Calculated properties

Compound & System & Method & Remark & Result \\
\hline
H loss from cyclo[C(O)CHCH2CHCHCHCHCH]* to the surface, giving cyclo[C(O)CCH2CHCHCHCHCH]* + H*, on Rh(100) & - & harmonic transition-state theory on optB88-vdW//rev-vdW-DF2 & the same calculation in rev-vdW-DF2 missed its lab check on barriers & base-10 logarithm of the forward reaction rate constant in s⁻¹ at 200 °C 3.0; base-10 logarithm of the forward reaction rate constant in s⁻¹ at 300 °C 4.8; base-10 logarithm of the forward reaction rate constant in s⁻¹ at 400 °C 6.1; common logarithm of the rate constant of the back reaction in s⁻¹ per site, at 300 °C and unit coverages 8.3 \\
reaction Ti(CH3CH(CH3)O)4* → Ti(CH3CH(CH3)O)3* + CH3CH(CH3)O* on Si-terminated C54-TiSi2(111) precovered with 8.8 Si per nm² & simulation cell of 1.82 nm² in the surface plane & harmonic transition-state theory on rev-vdW-DF2 & this method missed its lab check on clean surfaces' barriers; the search may have missed a lower arrangement of the layer; the path may rise further; only an estimate, as no saddle converged; may be too fast, as any rise to the separated fragments isn't counted & base-10 logarithm of the forward reaction rate constant in s⁻¹ at 200 °C 8.3; base-10 logarithm of the forward reaction rate constant in s⁻¹ at 300 °C 9.0; base-10 logarithm of the forward reaction rate constant in s⁻¹ at 400 °C 9.5; log10 of the reactive sticking coefficient at 300 °C 0.0 \\
the reaction Ir(CH2CHCHCH2)(Cp)* + O* → Ir(Cp)* + CH2CHCHCH2O* on Ir(211) precovered with 7.7 O per nm² & 1.82 nm² cell & harmonic transition-state theory on rev-vdW-DF2 & this method missed its lab check on clean surfaces' barriers; the barrier may be too high, as the path starts above the reactants' lowest state; the barrier may be too low, as DFT didn't follow the whole path; DFT didn't follow the whole path; may be too fast, as any rise to the separated fragments isn't counted & lg(kf/s⁻¹) at 200 °C, site-normalised, unit coverages -5.7; lg(kf/s⁻¹) at 300 °C, site-normalised, unit coverages -2.2; lg(kf/s⁻¹) at 400 °C, site-normalised, unit coverages 0.2 \\
elementary step CH2N* → CH2* + N* at the Si/Ti-terminated (0001) surface of Ti5Si3 & - & harmonic transition-state theory on optB88-vdW//rev-vdW-DF2 & the same calculation in rev-vdW-DF2 missed its lab check on barriers; the program warned about an electronic state & base-10 logarithm of the forward reaction rate constant in s⁻¹ at 200 °C 3.3; base-10 logarithm of the forward reaction rate constant in s⁻¹ at 300 °C 5.0; base-10 logarithm of the forward reaction rate constant in s⁻¹ at 400 °C 6.3 \\
NiN_ads → Ni_ads + N_ads on NiAl(100), Al-terminated & - & harmonic transition-state theory on r²SCAN+rVV10//rev-vdW-DF2 & the same calculation in rev-vdW-DF2 missed its lab check on barriers & base-10 logarithm of the forward reaction rate constant in s⁻¹ at 200 °C 10.5; base-10 logarithm of the forward reaction rate constant in s⁻¹ at 300 °C 10.9; base-10 logarithm of the forward reaction rate constant in s⁻¹ at 400 °C 11.2; common logarithm of the rate constant of the back reaction in s⁻¹ per site, at 300 °C and unit coverages 2.2 \\
reaction Cu(P(CH3)3)(Cp)* → Cu(Cp)* + P(CH3)3* on Al/Cu-terminated θ-CuAl2(101) & - & harmonic transition-state theory on r²SCAN+rVV10//rev-vdW-DF2 & the same calculation in rev-vdW-DF2 missed its lab check on barriers; a bond is so stretched that an adsorbate may be little more than its pieces & base-10 logarithm of the forward reaction rate constant in s⁻¹ at 200 °C 6.0; base-10 logarithm of the forward reaction rate constant in s⁻¹ at 300 °C 7.2; base-10 logarithm of the forward reaction rate constant in s⁻¹ at 400 °C 8.0 \\
Si2H6* → SiH3SiH2* + H* on acac-precovered Ru(0001) (2.5 acac/nm²) & 1.59 nm² cell, acac: acetylacetonate & harmonic transition-state theory on optB88-vdW//rev-vdW-DF2 & the same calculation in rev-vdW-DF2 missed its lab check on clean surfaces' barriers; an adsorbate has partly split; an adsorbed state may be short-lived; it may split as it lands & base-10 logarithm of the forward reaction rate constant in s⁻¹ at 200 °C 13.0; base-10 logarithm of the forward reaction rate constant in s⁻¹ at 300 °C 13.1; base-10 logarithm of the forward reaction rate constant in s⁻¹ at 400 °C 13.1 \\
H2O* → OH* + H* on Mo(110), 1.1 C6H5CH3 per nm² precoverage & simulation cell of 1.75 nm² in the surface plane & harmonic transition-state theory on RPBE//rev-vdW-DF2 & - & base-10 logarithm of the forward reaction rate constant in s⁻¹ at 200 °C 7.7; base-10 logarithm of the forward reaction rate constant in s⁻¹ at 300 °C 8.5; base-10 logarithm of the forward reaction rate constant in s⁻¹ at 400 °C 9.0; common logarithm of the rate constant of the back reaction in s⁻¹ per site, at 300 °C and unit coverages -1.4 \\
reaction Pt(CH3)(Cp)* → Pt(Cp)* + CH3* on Pt(111) & - & harmonic transition-state theory on r²SCAN+rVV10//rev-vdW-DF2 & the same calculation in rev-vdW-DF2 missed its lab check on barriers; an adsorbate's ring lies on the surface, and has nearly left its metal & base-10 logarithm of the forward reaction rate constant in s⁻¹ at 200 °C 6.9; base-10 logarithm of the forward reaction rate constant in s⁻¹ at 300 °C 7.9; base-10 logarithm of the forward reaction rate constant in s⁻¹ at 400 °C 8.7 \\
elementary step AlH3Br* → AlH3* + Br* on D0₂₃-type ZrAl3(110) with Al termination & - & harmonic transition-state theory on r²SCAN+rVV10//rev-vdW-DF2 & the same calculation in rev-vdW-DF2 missed its lab check on barriers & base-10 logarithm of the forward reaction rate constant in s⁻¹ at 200 °C 11.0; base-10 logarithm of the forward reaction rate constant in s⁻¹ at 300 °C 11.2; base-10 logarithm of the forward reaction rate constant in s⁻¹ at 400 °C 11.4; common logarithm of the rate constant of the back reaction in s⁻¹ per site, at 300 °C and unit coverages 7.9 \\
reaction Mo(CO)* → Mo* + CO* on Mo/Si-terminated tetragonal MoSi2(110) & - & harmonic transition-state theory on rev-vdW-DF2 & this method missed its lab check on barriers & base-10 logarithm of the forward reaction rate constant in s⁻¹ at 200 °C 12.1; base-10 logarithm of the forward reaction rate constant in s⁻¹ at 300 °C 12.2; base-10 logarithm of the forward reaction rate constant in s⁻¹ at 400 °C 12.3; common logarithm of the rate constant of the back reaction in s⁻¹ per site, at 300 °C and unit coverages 11.1 \\
bond scission of adsorbed CH2C(C)CH2 that gives CH2CC* and CH2* on the Al-terminated (10-11) surface of Ni2Al3 & - & harmonic transition-state theory on optB88-vdW//rev-vdW-DF2 & the same calculation in rev-vdW-DF2 missed its lab check on barriers & base-10 logarithm of the forward reaction rate constant in s⁻¹ at 200 °C -1.4; base-10 logarithm of the forward reaction rate constant in s⁻¹ at 300 °C 1.3; base-10 logarithm of the forward reaction rate constant in s⁻¹ at 400 °C 3.2; common logarithm of the rate constant of the back reaction in s⁻¹ per site, at 300 °C and unit coverages 2.2 \\
reaction Al(N(CH3)2)3* → Al(N(CH3)2)2* + N(CH3)2* on Al-terminated RuAl(100) precovered with 3.1 N(CH3)2 per nm² & simulation cell of 1.61 nm² in the surface plane & harmonic transition-state theory on r²SCAN+rVV10//rev-vdW-DF2 & the same calculation in rev-vdW-DF2 missed its lab check on clean surfaces' barriers; the layer rearranges into a higher form than its reference, and a lower one may exist; the search may have missed a lower arrangement of the layer; may be too fast, as any rise to the separated fragments isn't counted & base-10 logarithm of the forward reaction rate constant in s⁻¹ at 200 °C 2.9; base-10 logarithm of the forward reaction rate constant in s⁻¹ at 300 °C 4.7; base-10 logarithm of the forward reaction rate constant in s⁻¹ at 400 °C 5.9 \\
surface reaction Hf(N(CH3)2)2(NH3)* → Hf(N(CH3)2)2* + NH3* on HfN(100) with mixed Hf/N termination & - & harmonic transition-state theory on r²SCAN+rVV10//rev-vdW-DF2 & the same calculation in rev-vdW-DF2 missed its lab check on barriers; only an estimate, as no saddle converged & base-10 logarithm of the forward reaction rate constant in s⁻¹ at 200 °C 2.6; base-10 logarithm of the forward reaction rate constant in s⁻¹ at 300 °C 4.5; base-10 logarithm of the forward reaction rate constant in s⁻¹ at 400 °C 5.8; common logarithm of the rate constant of the back reaction in s⁻¹ per site, at 300 °C and unit coverages 4.1 \\
reaction TiCpCl3* → TiCl3* + (Cp)* on Al-terminated Al3Ti(110) precovered with 5.0 C2H5 per nm² & simulation cell of 1.4 nm² in the surface plane & harmonic transition-state theory on optB88-vdW//rev-vdW-DF2 & the same calculation in rev-vdW-DF2 missed its lab check on clean surfaces' barriers; the program warned about an electronic state; the layer rearranges into a higher form than its reference, and a lower one may exist; a lower path, on which other bonds change too, may exist; may be too fast, as any rise to the separated fragments isn't counted & base-10 logarithm of the forward reaction rate constant in s⁻¹ at 200 °C -24.8; base-10 logarithm of the forward reaction rate constant in s⁻¹ at 300 °C -18.1; base-10 logarithm of the forward reaction rate constant in s⁻¹ at 400 °C -13.4; log10 of the reactive sticking probability at 300 °C, assuming no blocking by the layer -30.1 \\
the reaction Ni(CH2CHCH2)2* → Ni(CH2CHCH2)* + CH2CHCH2* on Ni/Si-terminated NiSi(111) precovered with 5.2 Cl per nm² & 1.16 nm² cell & harmonic transition-state theory on rev-vdW-DF2 & this method missed its lab check on clean surfaces' barriers; the layer rearranges into a higher form than its reference, and a lower one may exist; the search may have missed a lower arrangement of the layer; may be too fast, as any rise to the separated fragments isn't counted & base-10 logarithm of the forward reaction rate constant in s⁻¹ at 200 °C 11.6; base-10 logarithm of the forward reaction rate constant in s⁻¹ at 300 °C 11.9; base-10 logarithm of the forward reaction rate constant in s⁻¹ at 400 °C 12.1; log10 of the reactive sticking probability at 300 °C, assuming no blocking by the layer 0.0 \\
the reaction NH3* + O* → NH2* + OH* on Si-terminated HfSi(210) (axes b < c < a) & - & harmonic transition-state theory on rev-vdW-DF2 & this method missed its lab check on barriers & lg(kf/s⁻¹) at 200 °C, site-normalised, unit coverages -1.1; lg(kf/s⁻¹) at 300 °C, site-normalised, unit coverages 1.2; lg(kf/s⁻¹) at 400 °C, site-normalised, unit coverages 2.8; common logarithm of the rate constant of the back reaction in s⁻¹ per site, at 300 °C and unit coverages 9.0 \\
the reaction SiCl2CH3* → CH3* + SiCl2* on Si-terminated Mo5Si3(110) & - & harmonic transition-state theory on RPBE//rev-vdW-DF2 & - & base-10 logarithm of the forward reaction rate constant in s⁻¹ at 200 °C 1.9; base-10 logarithm of the forward reaction rate constant in s⁻¹ at 300 °C 3.8; base-10 logarithm of the forward reaction rate constant in s⁻¹ at 400 °C 5.2; common logarithm of the rate constant of the back reaction in s⁻¹ per site, at 300 °C and unit coverages 2.5 \\
reaction SiH3N(CH3)2* → SiH2N(CH3)2* + H* on Si-terminated NbSi2(10-12) precovered with 7.8 CH3 per nm² & simulation cell of 1.53 nm² in the surface plane & harmonic transition-state theory on RPBE//rev-vdW-DF2 & the surface itself rearranges; may include a further rebuilding of the surface; getting through the layer probably has a higher barrier; may be too fast, as any rise to the separated fragments isn't counted & base-10 logarithm of the forward reaction rate constant in s⁻¹ at 200 °C -2.8; base-10 logarithm of the forward reaction rate constant in s⁻¹ at 300 °C -0.4; base-10 logarithm of the forward reaction rate constant in s⁻¹ at 400 °C 1.2; log10 of the reactive sticking probability at 300 °C, assuming no blocking by the layer -18.0 \\
H loss from Si2H6* to give SiH3SiH2* and H* on the Si-terminated (10-12) facet of TaSi2 already carrying 15.7 F adatoms per nm² & simulation cell of 1.53 nm² in the surface plane & harmonic transition-state theory on rev-vdW-DF2 & this method missed its lab check on clean surfaces' barriers; the surface itself rearranges; the layer rearranges into a lower form than its reference; it may split as it lands; the layer has a lower arrangement that the search missed; counts from the reactant's rearranged layer; the search may have missed a lower arrangement of the layer; may include a further rebuilding of the surface & base-10 logarithm of the forward reaction rate constant in s⁻¹ at 200 °C 4.3; base-10 logarithm of the forward reaction rate constant in s⁻¹ at 300 °C 5.8; base-10 logarithm of the forward reaction rate constant in s⁻¹ at 400 °C 6.8 \\
surface reaction Co(CO)3(NO)(a) → Co(CO)3(a) + NO(a) on Si-terminated CoSi2(111) with Cl preadsorbed at 8.1 atoms nm⁻² & simulation cell of 1.12 nm² in the surface plane & harmonic transition-state theory on optB88-vdW//rev-vdW-DF2 & the same calculation in rev-vdW-DF2 missed its lab check on clean surfaces' barriers; the surface itself rearranges; only an estimate, as no saddle converged; may be too fast, as any rise to the separated fragments isn't counted & base-10 logarithm of the forward reaction rate constant in s⁻¹ at 200 °C -11.8; base-10 logarithm of the forward reaction rate constant in s⁻¹ at 300 °C -7.4; base-10 logarithm of the forward reaction rate constant in s⁻¹ at 400 °C -4.3; log10 of the reactive sticking probability at 300 °C, assuming no blocking by the layer -20.7 \\
reaction TiCpCl3* → TiCl3* + (Cp)* on Al-terminated γ-TiAl(110) precovered with 19.0 Ti per nm² & simulation cell of 1.37 nm² in the surface plane & harmonic transition-state theory on optB88-vdW//rev-vdW-DF2 & the same calculation in rev-vdW-DF2 missed its lab check on clean surfaces' barriers; the surface itself rearranges; the layer rearranges into a lower form than its reference; an adsorbed state may be short-lived; it may split as it lands; the barrier may be far too high, as the path may not begin at the reactant's lowest pose; the path may rise further; only an estimate, as no saddle converged; may be too fast, as any rise to the separated fragments isn't counted & base-10 logarithm of the forward reaction rate constant in s⁻¹ at 200 °C 4.6; base-10 logarithm of the forward reaction rate constant in s⁻¹ at 300 °C 6.0; base-10 logarithm of the forward reaction rate constant in s⁻¹ at 400 °C 7.0 \\
elementary step SiH2Cl2* → SiHCl2* + H* on the F-precovered (10.2 per nm²) Si-terminated IrSi(011) surface, axes b < a < c & simulation cell of 1.57 nm² in the surface plane & harmonic transition-state theory on optB88-vdW//rev-vdW-DF2 & the same calculation in rev-vdW-DF2 missed its lab check on clean surfaces' barriers; the surface itself rearranges; the layer rearranges into a lower form than its reference; an adsorbed state may be short-lived; it may split as it lands; the layer has a lower arrangement that the search missed; counts from the reactant's rearranged layer; the search may have missed a lower arrangement of the layer; may include a further rebuilding of the surface & base-10 logarithm of the forward reaction rate constant in s⁻¹ at 200 °C 6.6; base-10 logarithm of the forward reaction rate constant in s⁻¹ at 300 °C 7.6; base-10 logarithm of the forward reaction rate constant in s⁻¹ at 400 °C 8.3 \\
F loss from WF6* to form WF5* and F* on the Si-terminated (112) facet of tetragonal-phase WSi2 already carrying 14.5 Si adatoms per nm² & simulation cell of 1.24 nm² in the surface plane & harmonic transition-state theory on optB88-vdW//rev-vdW-DF2 & the same calculation in rev-vdW-DF2 missed its lab check on clean surfaces' barriers; an adsorbed state may be short-lived; the search may have missed a lower arrangement of the layer; the saddle is mainly another motion than the bond's breaking; may be too fast, as any rise to the separated fragments isn't counted & base-10 logarithm of the forward reaction rate constant in s⁻¹ at 200 °C 10.9; base-10 logarithm of the forward reaction rate constant in s⁻¹ at 300 °C 11.1; base-10 logarithm of the forward reaction rate constant in s⁻¹ at 400 °C 11.2 \\